{"formula": "cubic perovskite CsPbF3", "expt.": "a = 4.81 Å (perovskite, high-temperature form), density = 6 g/cm³", "xc": "DFT (PBEsol)", "cell parameter a [Å]": 4.804, "ρ [g/cc]": 5.949, "average nearest-neighbour interatomic distance [Å]": 2.601, "shortest F–X distance (X in the first shell) [Å]": 2.402, "longest F–neighbour distance in the first coordination sphere [Å]": 2.402}